Q: What does r²SCAN give for SnBi2Sb2 [P-3m1]?
A: The magnetization M is 0.00 μB/atom.